crystal, symmetry, system, theory, result
Ba2ZnSeO6, Fm-3m, +2.4% biaxial strain in the (001) plane, PET-MAD-S 1.6+D3(BJ) (machine-learned potential), "energy relative to the unstrained cell 6.120 meV/atom; mean in-plane stress, positive in tension 2.538 GPa"
chalcopyrite ZnGeAs₂, -, (110) in-plane biaxial strain of +2.4%, r2SCAN, "energy relative to the unstrained cell 11.88 meV/atom; mean in-plane stress, positive in tension 3.406 GPa"
Fr₂WOCl₅, I4mm, (001) in-plane biaxial strain of +3%, PBEsol, "energy relative to the unstrained cell 2.620 meV/atom; mean in-plane stress, positive in tension 0.382 GPa"
ZrSn₂S₃Se₃, P3m1, +0.75% [112̄0] uniaxial strain, r²SCAN+D3(BJ)-ATM, "energy relative to the unstrained cell 0.485 meV/atom; uniaxial stress, positive in tension 0.833 GPa"